Relaxed structures from a DFT study of Sc on Si's site at the C core of the basal 30° Shockley partial in SiC (P63mc)

They can include metastable forms and reference structures, such as a clean host or a free molecule. Learned potentials proposed many of the starting structures, and made any amorphous part.

The defect in the dipole's cell (C448ScSi447, charge -1), relaxed in r2SCAN:
896
Lattice="19.1785 -20.1684 -0.681 18.2296 20.1684 0.7312 0 0 12.3107" pbc="T T T"
Si 17.15 0.31 0.035
Si 20.818 -2.2 0.136
C 15.402 -0.335 0.09
Si 11.854 0.257 0.057
C 17.264 -17.957 0.188
Si 20.828 -17.333 0.189
C 20.881 -15.442 0.245
C 20.896 -5.353 0.244
Si 19.105 -4.729 0.231
C 19.054 -2.835 0.162
C 24.432 -2.799 0.187
Si 15.492 -2.221 0.194
Si 26.208 -2.137 0.199
C 15.549 -15.435 0.284
Si 19.11 -14.809 0.257
C 19.137 -12.913 0.289
C 24.495 -12.924 0.311
Si 15.583 -12.288 0.324
Si 20.923 -12.29 0.29
C 15.591 -10.405 0.325
C 20.93 -10.397 0.302
Si 17.368 -9.773 0.302
Si 22.713 -9.762 0.324
C 17.361 -7.88 0.285
C 22.705 -7.86 0.318
Si 15.582 -7.262 0.299
Si 20.918 -7.244 0.285
C 15.563 -5.379 0.272
Si 13.781 -4.759 0.31
Si 24.472 -4.696 0.28
C 13.745 -2.871 0.272
Si 10.241 -2.319 0.329
C 13.803 -12.904 0.364
Si 26.284 -12.298 0.359
C 10.256 -10.392 0.427
C 26.283 -10.393 0.381
Si 12.035 -9.775 0.375
C 12.032 -7.895 0.356
Si 10.251 -7.286 0.415
Si 26.283 -7.21 0.393
C 10.247 -5.417 0.418
C 26.279 -5.297 0.36
Si 28.069 -9.765 0.453
C 28.065 -7.851 0.479
Si 8.476 -4.786 0.49
Si 29.894 -4.698 0.544
C 8.478 -2.912 0.523
Si 8.61 0.226 0.53
C 31.672 -5.348 0.597
C 29.938 -2.8 0.603
Si 4.995 -2.223 0.641
C 3.215 -2.847 0.659
Si 31.752 -2.191 0.689
C 5.066 -0.331 0.734
C 31.878 -0.296 0.835
Si 3.321 0.312 0.767
Si 35.418 0.321 0.834
C 8.676 2.031 0.775
Si 30.141 0.344 0.909
C 3.412 2.202 0.862
Si 7.005 2.77 0.89
C 30.201 2.242 1.025
Si 33.736 2.845 0.959
C 7.081 4.684 0.995
Si 5.302 5.336 0.961
Si 28.479 2.971 1.143
Si 10.695 5.33 1.137
Si 32.015 5.374 1.069
C 10.701 7.245 1.11
C 28.49 4.827 1.164
Si 26.71 5.42 1.242
C 26.708 7.296 1.233
Si 12.476 7.863 1.209
Si 28.487 7.904 1.173
C 12.469 9.764 1.22
Si 24.926 10.398 1.227
C 24.927 12.278 1.221
Si 12.472 12.924 1.25
C 25 2.252 1.318
C 12.502 4.682 1.277
C 23.184 4.752 1.325
Si 16.078 5.348 1.338
Si 21.405 5.372 1.347
C 16.054 7.246 1.291
C 21.385 7.264 1.313
Si 17.828 7.875 1.31
Si 23.153 7.896 1.286
C 17.819 9.765 1.295
C 23.149 9.775 1.266
Si 14.25 10.393 1.266
Si 19.596 10.398 1.294
C 14.254 12.295 1.284
C 19.603 12.291 1.299
Si 17.827 12.915 1.308
Si 23.157 12.906 1.268
C 17.851 14.805 1.337
C 23.171 14.786 1.296
Si 16.08 15.439 1.337
Si 21.408 15.43 1.333
Si 25.074 0.352 1.44
C 14.39 2.186 1.419
C 19.714 2.215 1.433
Si 12.58 2.771 1.393
Si 17.926 2.836 1.433
Si 23.225 2.864 1.375
C 17.87 4.725 1.366
C 16.129 17.334 1.397
Si 17.92 17.964 1.413
C 23.344 -0.297 1.53
Si 19.81 0.32 1.539
C 17.997 19.859 1.49
C 18.064 -0.323 1.58
Si 14.459 0.295 1.602
C 19.923 -17.959 1.714
Si 18.162 -17.329 1.735
C 16.395 -2.848 1.734
C 21.73 -2.822 1.698
Si 18.15 -2.21 1.689
Si 23.501 -2.182 1.692
C 12.674 -0.372 1.688
C 18.211 -15.439 1.791
Si 16.444 -14.806 1.822
Si 21.79 -14.816 1.794
C 21.814 -12.915 1.827
Si 18.25 -12.29 1.833
Si 23.604 -12.294 1.85
C 18.258 -10.402 1.839
Si 20.038 -9.768 1.838
C 14.694 -7.882 1.847
C 20.03 -7.872 1.825
Si 18.247 -7.253 1.817
C 18.225 -5.366 1.782
C 23.581 -5.333 1.821
Si 16.441 -4.74 1.794
Si 21.781 -4.718 1.777
C 27.206 -2.72 1.817
Si 12.829 -2.241 1.803
C 16.468 -12.913 1.854
Si 12.922 -12.275 1.913
C 12.926 -10.399 1.906
C 23.607 -10.394 1.869
Si 14.701 -9.772 1.867
Si 25.392 -9.757 1.914
C 25.386 -7.844 1.921
Si 12.912 -7.266 1.882
Si 23.596 -7.229 1.862
C 12.893 -5.382 1.866
Si 11.111 -4.757 1.94
Si 27.19 -4.653 1.905
C 11.064 -2.835 1.943
Si 9.363 -9.775 1.974
C 9.361 -7.901 1.96
Si 7.588 -7.277 2.02
Si 28.964 -7.222 2.035
C 7.596 -5.404 2.041
C 28.974 -5.315 2.052
Si 5.836 -4.752 2.1
Si 7.661 -2.258 2.11
Si 29.05 -2.159 2.144
Si 32.58 -4.721 2.159
C 5.871 -2.862 2.155
C 32.63 -2.824 2.226
Si 2.345 -2.209 2.209
C 7.816 -0.375 2.18
Si 34.429 -2.201 2.264
C 2.414 -0.315 2.285
Si 0.663 0.319 2.31
Si 6.023 0.288 2.265
Si 27.635 0.55 2.348
C 34.517 -0.306 2.362
Si 32.76 0.329 2.4
C 6.11 2.173 2.43
Si 4.339 2.817 2.421
C 29.273 -0.293 2.454
C 32.842 2.219 2.494
Sc 9.855 2.696 2.477
C 4.388 4.714 2.484
Si 31.091 2.861 2.565
C 31.123 4.75 2.614
Si 8.004 5.336 2.565
C 7.987 7.254 2.583
C 27.62 2.369 2.706
C 9.79 4.844 2.65
Si 29.369 5.418 2.695
C 29.375 7.295 2.703
Si 9.792 7.845 2.657
C 9.786 9.761 2.682
Si 11.568 10.396 2.749
Si 25.852 2.918 2.827
C 25.828 4.79 2.8
Si 13.396 5.331 2.817
Si 24.054 5.396 2.848
C 13.376 7.238 2.768
C 24.043 7.281 2.823
Si 15.153 7.867 2.818
Si 20.493 7.883 2.85
Si 25.817 7.903 2.778
C 15.146 9.762 2.811
C 20.486 9.769 2.831
C 25.815 9.775 2.758
Si 16.925 10.395 2.832
Si 22.261 10.401 2.81
C 11.569 12.305 2.774
C 16.932 12.292 2.843
C 22.266 12.288 2.809
Si 15.153 12.917 2.831
Si 20.494 12.914 2.838
C 22.361 2.229 2.934
C 15.198 4.713 2.88
C 20.53 4.735 2.899
Si 18.747 5.36 2.897
C 18.722 7.255 2.856
C 15.177 14.81 2.861
C 20.514 14.8 2.866
Si 18.748 15.436 2.885
C 18.791 17.329 2.941
C 26.055 -0.247 2.992
C 11.864 2.071 2.968
C 17.056 2.205 2.984
Si 15.257 2.82 2.969
Si 20.581 2.847 2.958
C 15.41 -0.335 3.139
C 20.702 -0.312 3.098
Si 17.154 0.31 3.095
Si 22.447 0.335 3.05
C 19.051 -2.834 3.242
Si 20.815 -2.199 3.216
C 17.264 -17.957 3.265
Si 20.831 -17.334 3.265
C 20.882 -15.442 3.323
Si 19.111 -14.81 3.335
C 15.564 -5.378 3.347
C 20.895 -5.353 3.323
Si 19.104 -4.729 3.31
C 13.745 -2.872 3.332
C 24.448 -2.786 3.264
Si 15.491 -2.222 3.261
Si 26.236 -2.117 3.282
Si 11.856 0.254 3.314
C 15.549 -15.434 3.361
C 13.804 -12.904 3.441
C 19.137 -12.914 3.367
C 24.493 -12.92 3.392
Si 15.583 -12.288 3.4
Si 20.924 -12.29 3.368
Si 26.284 -12.298 3.437
C 15.591 -10.404 3.399
C 20.93 -10.398 3.38
Si 17.368 -9.772 3.379
Si 22.713 -9.763 3.402
C 12.032 -7.894 3.433
C 17.361 -7.88 3.361
C 22.704 -7.861 3.396
Si 15.582 -7.262 3.376
Si 20.917 -7.244 3.363
C 26.282 -5.297 3.436
Si 13.783 -4.759 3.383
Si 24.478 -4.689 3.357
C 10.256 -10.391 3.505
C 26.284 -10.393 3.466
Si 12.036 -9.775 3.451
Si 28.07 -9.765 3.53
Si 10.252 -7.287 3.484
Si 26.284 -7.21 3.47
C 10.248 -5.419 3.489
C 28.066 -7.85 3.556
Si 8.476 -4.789 3.579
Si 29.892 -4.699 3.626
C 8.475 -2.919 3.638
Si 10.232 -2.307 3.592
C 31.671 -5.348 3.675
C 3.216 -2.846 3.731
C 29.934 -2.802 3.694
Si 4.997 -2.222 3.711
Si 31.747 -2.187 3.773
C 5.075 -0.33 3.781
Si 3.325 0.312 3.825
Si 8.591 0.272 3.84
C 31.858 -0.293 3.931
Si 35.42 0.321 3.911
C 3.416 2.201 3.939
Si 30.101 0.352 4.005
Si 7.043 2.799 4.019
Si 33.736 2.846 4.036
Si 5.3 5.342 4.04
C 30.203 2.24 4.109
C 7.077 4.702 4.074
Si 32.016 5.374 4.146
C 10.23 -0.498 4.151
C 8.756 2.106 4.17
Si 28.474 2.928 4.229
C 28.485 4.803 4.245
Si 10.701 5.328 4.202
C 10.704 7.246 4.221
Si 26.712 5.415 4.32
C 26.709 7.294 4.31
Si 12.477 7.864 4.294
Si 28.486 7.906 4.25
C 12.47 9.766 4.299
C 23.149 9.775 4.343
Si 14.25 10.395 4.343
Si 24.926 10.399 4.304
C 24.928 12.279 4.297
Si 12.472 12.925 4.327
Si 23.157 12.907 4.343
C 25 2.261 4.392
C 12.515 4.698 4.35
C 17.87 4.725 4.446
C 23.183 4.753 4.403
Si 16.078 5.348 4.418
Si 21.405 5.372 4.425
C 16.054 7.247 4.369
C 21.385 7.264 4.391
Si 17.827 7.875 4.388
Si 23.153 7.896 4.364
C 17.819 9.766 4.373
Si 19.596 10.398 4.371
C 14.254 12.296 4.361
C 19.603 12.291 4.377
Si 17.827 12.915 4.386
C 17.851 14.805 4.415
C 23.171 14.788 4.369
Si 16.08 15.439 4.415
Si 21.408 15.431 4.408
Si 25.113 0.37 4.5
C 14.42 2.195 4.539
C 19.713 2.215 4.514
Si 12.601 2.791 4.461
Si 17.925 2.834 4.517
Si 23.226 2.865 4.45
C 16.13 17.334 4.475
Si 17.92 17.964 4.49
C 23.365 -0.289 4.59
Si 19.8 0.319 4.62
C 17.998 19.858 4.568
C 18.047 -0.321 4.663
Si 14.553 0.3 4.681
C 19.925 -17.961 4.791
Si 18.162 -17.33 4.812
C 16.385 -2.844 4.814
C 21.734 -2.82 4.773
Si 18.143 -2.209 4.768
Si 23.506 -2.174 4.764
C 12.872 -0.388 4.773
C 18.211 -15.44 4.868
Si 16.443 -14.806 4.9
Si 21.787 -14.812 4.873
C 16.467 -12.912 4.932
C 21.813 -12.913 4.906
Si 18.25 -12.29 4.911
Si 23.604 -12.294 4.928
C 18.257 -10.402 4.917
C 23.607 -10.394 4.948
Si 14.706 -9.777 4.944
Si 20.037 -9.768 4.916
C 14.705 -7.895 4.925
C 20.028 -7.872 4.903
Si 18.245 -7.253 4.895
Si 23.597 -7.229 4.938
C 12.928 -5.421 4.944
C 18.222 -5.365 4.86
C 23.582 -5.333 4.895
Si 16.436 -4.738 4.872
Si 21.783 -4.716 4.854
C 27.197 -2.73 4.898
Si 12.881 -2.267 4.887
Si 12.923 -12.275 4.99
C 12.927 -10.398 4.983
Si 25.392 -9.756 4.994
C 9.364 -7.893 5.038
C 25.386 -7.843 5
Si 12.929 -7.286 4.96
Si 11.153 -4.836 5.014
Si 27.188 -4.657 4.983
C 11.17 -3.009 5.016
Si 9.365 -9.771 5.052
Si 7.587 -7.279 5.098
Si 28.964 -7.224 5.114
C 7.588 -5.409 5.12
C 28.972 -5.319 5.131
Si 5.826 -4.759 5.178
Si 32.582 -4.723 5.236
C 5.838 -2.877 5.234
Si 7.598 -2.257 5.191
Si 29.021 -2.147 5.223
C 32.635 -2.827 5.302
Si 2.352 -2.209 5.286
Si 34.431 -2.201 5.34
C 7.606 -0.379 5.286
C 2.43 -0.315 5.361
C 34.523 -0.306 5.436
Si 0.67 0.317 5.387
Si 5.926 0.303 5.356
C 29.16 -0.262 5.515
Si 32.771 0.331 5.468
C 6.078 2.188 5.516
Si 4.323 2.829 5.503
C 32.845 2.221 5.57
Si 31.094 2.863 5.639
C 4.381 4.721 5.562
Si 8.006 5.311 5.63
Si 9.795 2.736 5.66
C 9.8 4.661 5.705
C 31.124 4.751 5.691
C 8.009 7.229 5.661
Si 9.796 7.86 5.737
C 27.591 2.373 5.779
Si 29.37 5.421 5.764
C 29.376 7.296 5.778
C 9.785 9.767 5.763
C 25.816 9.777 5.835
Si 11.569 10.396 5.827
C 10.247 -0.513 5.893
Si 25.838 2.928 5.902
C 25.822 4.797 5.879
Si 13.398 5.33 5.892
Si 24.051 5.4 5.925
C 13.38 7.237 5.851
C 18.723 7.255 5.934
C 24.042 7.283 5.9
Si 15.155 7.867 5.897
Si 20.494 7.884 5.927
Si 25.817 7.904 5.855
C 15.145 9.762 5.889
C 20.486 9.77 5.909
Si 16.925 10.395 5.909
Si 22.262 10.402 5.887
C 11.569 12.305 5.852
C 16.932 12.292 5.92
C 22.267 12.29 5.886
Si 15.153 12.916 5.909
Si 20.495 12.915 5.915
C 15.178 14.808 5.939
C 20.516 14.801 5.944
C 25.948 -0.285 6.049
C 11.655 2.152 5.971
C 22.365 2.229 6.012
Si 20.584 2.846 6.037
C 15.2 4.718 5.965
C 20.532 4.735 5.977
Si 18.748 5.36 5.976
Si 18.749 15.436 5.963
C 18.794 17.33 6.019
Si 22.459 0.335 6.118
Si 27.589 0.554 6.142
C 17.062 2.207 6.077
Si 15.267 2.827 6.058
C 20.711 -0.312 6.171
Si 11.875 0.266 6.205
Si 17.155 0.312 6.198
C 17.262 -17.957 6.342
Si 20.826 -17.333 6.345
C 19.053 -2.834 6.318
C 24.432 -2.799 6.343
Si 20.818 -2.199 6.292
C 15.409 -0.333 6.257
C 15.548 -15.434 6.439
C 20.88 -15.442 6.401
Si 19.11 -14.809 6.413
C 19.137 -12.913 6.445
Si 20.923 -12.29 6.446
C 17.361 -7.88 6.44
Si 20.917 -7.244 6.44
C 15.564 -5.378 6.429
C 20.896 -5.353 6.399
Si 19.105 -4.729 6.387
Si 24.472 -4.695 6.435
C 13.748 -2.87 6.436
Si 15.495 -2.22 6.355
Si 26.208 -2.137 6.354
C 13.803 -12.904 6.519
C 24.499 -12.926 6.468
Si 15.583 -12.288 6.479
C 15.591 -10.404 6.48
C 20.93 -10.398 6.458
C 26.286 -10.4 6.541
Si 12.036 -9.775 6.53
Si 17.368 -9.772 6.457
Si 22.712 -9.763 6.479
C 12.033 -7.895 6.511
C 22.704 -7.86 6.474
Si 15.582 -7.262 6.454
Si 26.283 -7.209 6.549
C 26.279 -5.297 6.515
Si 13.783 -4.758 6.469
Si 10.249 -2.315 6.485
C 10.256 -10.393 6.582
Si 28.069 -9.764 6.61
C 28.064 -7.85 6.635
Si 10.252 -7.286 6.571
C 10.249 -5.417 6.573
Si 8.479 -4.787 6.646
Si 29.894 -4.698 6.699
C 8.486 -2.913 6.682
Si 8.664 0.256 6.725
C 31.672 -5.348 6.752
C 3.215 -2.847 6.814
C 29.938 -2.8 6.759
Si 4.995 -2.223 6.796
Si 31.752 -2.191 6.844
C 5.064 -0.331 6.89
Si 3.318 0.311 6.922
C 31.878 -0.296 6.99
Si 35.416 0.321 6.988
C 3.409 2.201 7.02
Si 30.141 0.344 7.065
C 8.854 2.119 7.136
Si 7.049 2.784 7.076
Si 33.735 2.845 7.114
C 7.088 4.685 7.146
Si 5.302 5.335 7.115
C 30.2 2.242 7.18
Si 32.015 5.374 7.224
Si 7.112 7.86 7.194
Si 28.479 2.971 7.298
C 28.49 4.827 7.319
Si 10.697 5.297 7.278
C 10.691 7.216 7.285
Si 28.487 7.904 7.328
C 12.501 4.686 7.426
Si 26.71 5.42 7.397
C 16.056 7.249 7.449
C 26.708 7.296 7.388
Si 12.473 7.854 7.369
Si 23.154 7.896 7.442
C 12.464 9.757 7.376
C 23.149 9.774 7.421
Si 14.248 10.391 7.421
Si 19.596 10.399 7.449
Si 24.926 10.398 7.382
C 14.253 12.293 7.439
C 24.927 12.277 7.375
Si 12.471 12.924 7.405
Si 23.157 12.907 7.422
C 25.001 2.252 7.473
Si 12.528 2.785 7.523
Si 23.227 2.864 7.531
C 17.872 4.728 7.525
C 23.184 4.752 7.481
Si 16.081 5.352 7.496
Si 21.406 5.372 7.503
C 21.385 7.264 7.468
Si 17.829 7.877 7.466
C 17.819 9.766 7.451
C 19.602 12.292 7.454
Si 17.827 12.915 7.463
C 17.85 14.804 7.492
C 23.171 14.787 7.451
Si 16.079 15.438 7.493
Si 21.408 15.43 7.488
Si 25.074 0.352 7.595
C 14.352 2.19 7.594
C 19.718 2.215 7.594
Si 17.93 2.838 7.597
C 16.128 17.334 7.552
Si 17.919 17.963 7.567
C 17.995 19.858 7.643
C 18.067 -0.323 7.74
C 23.345 -0.297 7.685
Si 19.812 0.32 7.698
Si 18.152 -2.21 7.847
Si 23.501 -2.182 7.847
Si 14.456 0.299 7.765
C 19.916 -17.96 7.867
Si 18.158 -17.329 7.889
C 18.209 -15.439 7.946
Si 21.789 -14.816 7.949
C 18.226 -5.366 7.938
Si 21.782 -4.718 7.932
C 16.397 -2.848 7.893
C 21.731 -2.823 7.853
C 12.667 -0.354 7.856
Si 16.443 -14.805 7.977
C 16.468 -12.913 8.009
C 21.815 -12.916 7.982
Si 18.249 -12.29 7.989
Si 23.606 -12.295 8.004
C 18.258 -10.402 7.995
C 23.607 -10.395 8.024
Si 14.701 -9.772 8.022
Si 20.037 -9.768 7.993
C 14.694 -7.882 8.002
C 20.029 -7.872 7.981
Si 12.912 -7.267 8.038
Si 18.247 -7.253 7.973
Si 23.596 -7.23 8.017
C 12.894 -5.383 8.023
C 23.581 -5.334 7.976
Si 16.441 -4.74 7.95
C 27.206 -2.72 7.972
Si 12.829 -2.234 7.964
Si 12.922 -12.276 8.069
C 12.926 -10.399 8.061
Si 9.363 -9.776 8.129
Si 25.392 -9.76 8.07
C 9.361 -7.902 8.115
C 25.386 -7.846 8.077
Si 11.113 -4.758 8.095
Si 27.19 -4.653 8.06
C 11.067 -2.835 8.1
Si 7.588 -7.279 8.174
Si 28.964 -7.222 8.191
C 7.595 -5.407 8.194
C 28.975 -5.315 8.207
Si 5.836 -4.753 8.254
Si 32.58 -4.722 8.315
C 5.872 -2.861 8.309
Si 7.663 -2.261 8.259
Si 29.051 -2.159 8.299
C 7.819 -0.372 8.327
C 32.63 -2.824 8.382
Si 2.342 -2.21 8.363
Si 34.429 -2.201 8.419
C 2.407 -0.316 8.437
Si 6.018 0.284 8.416
C 34.517 -0.306 8.517
Si 0.659 0.318 8.463
Si 27.635 0.55 8.504
C 29.273 -0.293 8.61
Si 32.76 0.33 8.555
C 6.112 2.171 8.579
C 32.841 2.219 8.649
Si 4.334 2.817 8.572
C 4.388 4.712 8.637
Si 9.775 2.724 8.748
Si 31.09 2.861 8.721
Si 7.999 5.305 8.712
C 8.006 7.222 8.74
C 9.791 4.647 8.782
C 31.123 4.75 8.769
Si 29.369 5.418 8.85
Si 9.792 7.848 8.811
C 9.785 9.758 8.838
C 27.62 2.369 8.861
C 13.377 7.232 8.925
C 29.375 7.295 8.859
Si 25.817 7.903 8.933
C 25.815 9.775 8.913
Si 11.567 10.393 8.905
C 11.568 12.303 8.93
Si 25.853 2.918 8.982
C 15.194 4.715 9.035
C 25.828 4.79 8.955
Si 13.393 5.327 8.968
Si 24.055 5.397 9.003
C 18.724 7.256 9.012
C 24.043 7.281 8.978
Si 15.154 7.866 8.974
Si 20.494 7.884 9.005
C 15.144 9.761 8.966
C 20.486 9.77 8.986
Si 16.925 10.394 8.987
Si 22.261 10.401 8.965
C 16.931 12.291 8.998
C 22.266 12.288 8.964
Si 15.151 12.915 8.987
Si 20.494 12.914 8.993
C 15.177 14.808 9.017
C 20.514 14.799 9.021
Si 18.747 15.435 9.04
C 26.055 -0.247 9.148
C 11.608 2.136 9.067
C 17.043 2.206 9.142
C 22.363 2.229 9.09
Si 15.239 2.823 9.121
Si 20.585 2.848 9.115
C 20.532 4.736 9.055
Si 18.749 5.362 9.054
C 18.789 17.328 9.096
Si 22.449 0.335 9.206
C 15.406 -0.335 9.297
C 20.705 -0.312 9.254
Si 17.152 0.31 9.252
C 17.263 -17.957 9.42
Si 20.822 -17.333 9.415
C 19.053 -2.835 9.398
C 24.448 -2.786 9.419
Si 15.492 -2.223 9.418
Si 20.816 -2.2 9.372
Si 26.236 -2.117 9.437
C 15.549 -15.434 9.516
C 20.88 -15.442 9.477
Si 19.109 -14.809 9.489
C 19.137 -12.913 9.522
C 24.496 -12.923 9.545
Si 20.923 -12.29 9.522
C 20.929 -10.398 9.535
Si 17.368 -9.772 9.534
C 17.361 -7.88 9.517
Si 15.582 -7.262 9.532
Si 20.917 -7.245 9.518
C 15.563 -5.378 9.503
C 20.896 -5.354 9.478
Si 13.782 -4.758 9.54
Si 19.105 -4.73 9.466
Si 24.478 -4.689 9.512
C 13.743 -2.869 9.49
Si 11.79 0.255 9.454
C 13.804 -12.904 9.596
Si 15.583 -12.288 9.556
C 15.591 -10.405 9.555
C 26.285 -10.401 9.617
Si 12.036 -9.776 9.606
Si 22.712 -9.764 9.557
C 12.032 -7.896 9.588
C 22.704 -7.862 9.551
Si 10.252 -7.289 9.639
Si 26.283 -7.209 9.624
C 10.247 -5.421 9.643
C 26.282 -5.297 9.591
C 10.255 -10.391 9.66
Si 28.068 -9.764 9.685
C 28.065 -7.851 9.71
Si 8.475 -4.795 9.732
Si 10.226 -2.319 9.746
C 31.671 -5.349 9.83
Si 29.893 -4.699 9.782
C 8.472 -2.928 9.786
C 29.934 -2.802 9.849
C 3.213 -2.848 9.884
Si 4.992 -2.224 9.863
Si 31.747 -2.187 9.929
C 5.063 -0.332 9.926
Si 3.316 0.311 9.975
Si 8.583 0.254 9.969
C 31.858 -0.293 10.086
Si 35.419 0.321 10.067
C 3.402 2.201 10.084
Si 30.101 0.352 10.16
C 8.797 2.132 10.183
Si 7.019 2.796 10.158
Si 33.736 2.846 10.191
C 7.076 4.693 10.226
Si 5.296 5.34 10.195
C 10.212 -0.511 10.304
C 30.203 2.24 10.264
Si 32.016 5.375 10.301
Si 7.111 7.859 10.274
Si 28.474 2.928 10.385
C 28.485 4.802 10.401
Si 10.693 5.292 10.361
C 10.689 7.212 10.358
Si 12.472 7.85 10.446
Si 28.486 7.906 10.406
C 25.001 2.261 10.548
C 12.501 4.688 10.501
Si 26.712 5.415 10.476
C 16.055 7.246 10.524
C 21.385 7.265 10.546
C 26.709 7.294 10.466
Si 17.828 7.876 10.543
Si 23.154 7.896 10.519
C 12.464 9.755 10.454
C 17.818 9.765 10.528
C 23.149 9.775 10.499
Si 14.247 10.389 10.499
Si 19.596 10.398 10.527
Si 24.926 10.399 10.459
C 14.252 12.292 10.517
C 19.602 12.291 10.532
C 24.928 12.278 10.452
Si 12.471 12.924 10.483
Si 17.827 12.914 10.541
Si 23.157 12.907 10.497
C 23.17 14.787 10.522
Si 12.524 2.795 10.608
Si 23.228 2.866 10.606
C 17.869 4.725 10.599
C 23.184 4.753 10.558
Si 16.078 5.349 10.571
Si 21.407 5.373 10.58
C 17.851 14.804 10.571
Si 16.08 15.438 10.57
Si 21.407 15.43 10.562
C 16.13 17.333 10.63
Si 17.919 17.963 10.646
C 23.366 -0.289 10.746
Si 25.114 0.369 10.655
C 14.356 2.191 10.666
C 19.713 2.214 10.666
Si 17.925 2.835 10.667
C 17.997 19.858 10.724
C 18.047 -0.322 10.816
Si 14.534 0.297 10.828
Si 19.801 0.319 10.774
C 19.924 -17.96 10.946
C 21.735 -2.82 10.928
Si 18.145 -2.21 10.923
Si 23.506 -2.174 10.919
C 12.842 -0.367 10.913
Si 18.162 -17.33 10.968
C 18.211 -15.44 11.024
Si 21.785 -14.811 11.027
C 18.222 -5.365 11.015
Si 16.436 -4.739 11.027
Si 21.784 -4.716 11.009
C 16.386 -2.846 10.968
Si 12.871 -2.261 11.038
Si 16.443 -14.806 11.056
C 16.467 -12.912 11.087
C 21.812 -12.912 11.059
Si 12.923 -12.275 11.146
Si 18.249 -12.29 11.066
Si 23.603 -12.295 11.083
C 12.927 -10.398 11.139
C 18.257 -10.402 11.072
C 23.607 -10.394 11.102
Si 14.706 -9.778 11.1
Si 20.037 -9.768 11.071
Si 25.392 -9.756 11.146
C 14.705 -7.895 11.08
C 20.028 -7.872 11.058
Si 12.929 -7.288 11.115
Si 18.245 -7.253 11.05
Si 23.597 -7.229 11.093
C 12.927 -5.423 11.098
C 23.582 -5.333 11.05
Si 27.188 -4.657 11.138
C 27.197 -2.73 11.054
Si 9.365 -9.772 11.208
C 9.364 -7.894 11.194
C 25.386 -7.843 11.153
Si 11.152 -4.839 11.17
C 11.165 -3.012 11.17
Si 7.586 -7.279 11.253
Si 28.963 -7.224 11.268
C 7.587 -5.41 11.274
C 28.972 -5.319 11.286
Si 5.823 -4.761 11.332
Si 7.59 -2.267 11.332
Si 32.582 -4.723 11.391
C 5.832 -2.881 11.387
Si 2.351 -2.209 11.442
Si 29.021 -2.147 11.378
C 7.585 -0.395 11.4
C 32.635 -2.827 11.457
Si 34.432 -2.201 11.495
C 2.43 -0.315 11.516
Si 0.67 0.317 11.542
Si 5.911 0.298 11.498
C 34.524 -0.306 11.592
Si 32.772 0.331 11.624
C 6.046 2.186 11.637
Si 4.306 2.83 11.641
C 29.16 -0.262 11.67
C 32.845 2.221 11.726
C 4.378 4.722 11.715
Si 9.743 2.718 11.796
Si 31.094 2.863 11.795
C 31.125 4.751 11.846
Si 7.996 5.307 11.796
C 8.006 7.227 11.82
C 27.591 2.373 11.935
C 9.788 4.647 11.865
Si 29.37 5.421 11.919
C 29.376 7.296 11.933
Si 9.793 7.858 11.884
C 9.784 9.765 11.912
C 10.226 -0.522 12.042
C 25.822 4.797 12.035
C 13.378 7.229 12.001
Si 25.817 7.904 12.01
C 15.144 9.76 12.044
C 25.816 9.777 11.991
Si 11.568 10.395 11.982
Si 22.262 10.402 12.042
C 11.568 12.304 12.007
C 22.267 12.289 12.042
Si 25.838 2.928 12.057
C 15.195 4.713 12.112
C 20.532 4.735 12.131
Si 13.392 5.322 12.052
Si 18.748 5.36 12.13
Si 24.052 5.4 12.081
C 18.723 7.255 12.088
C 24.042 7.283 12.056
Si 15.154 7.864 12.05
Si 20.494 7.884 12.083
C 20.486 9.77 12.064
Si 16.925 10.393 12.064
C 16.931 12.291 12.076
Si 15.152 12.916 12.064
Si 20.495 12.914 12.07
C 15.178 14.808 12.094
C 20.516 14.8 12.099
Si 18.749 15.436 12.118
C 25.948 -0.285 12.204
C 11.618 2.149 12.154
C 17.053 2.205 12.215
C 22.365 2.229 12.166
Si 15.255 2.821 12.19
Si 20.583 2.846 12.19
C 18.794 17.33 12.174
C 20.711 -0.312 12.325
Si 22.459 0.335 12.273
Si 27.59 0.554 12.298
